DFT results

1. half-Heusler TiPtGe, ε_[001] = +1%, uniaxial: LDA mean atomic volume 17.1 Å3/atom